DFT results

* AlGa3S2Se4 (space group Cm): PBEsol+D3(BJ) (remark: doubtful: it includes the strain energy of another functional's geometry) energy of mixing from Ga2SSe2 and Al2SSe2 in the I41md structure 1.852 meV/atom